Si0.5Ge0.5(100)-(2×1), with one H on each dimer atom, then modified (H replaced by Cl: 3.3 per nm²), recoil ejection of SiCl from the surface, kick along the outward normal to the group SiCl as a whole, which has 3 Si-Ge bonds to the surface and whose Si lies 1.93 Å below the highest atom, 1.22 nm² cell at 0 K, one trajectory after a recoil of 8.046 eV by r2SCAN molecular dynamics => E_kin,⊥(SiCl) at t = 10.31 fs 7.18 eV, E_kin,⊥(SiCl) at t = 23.69 fs 4.97 eV, E_kin,⊥(SiCl) at t = 36.5 fs 3.35 eV, E_kin,⊥(SiCl) at t = 54.1 fs 2.33 eV, E_kin,⊥(SiCl) at t = 73.9 fs 1.69 eV, E_kin,⊥(SiCl) at t = 98.1 fs 1.19 eV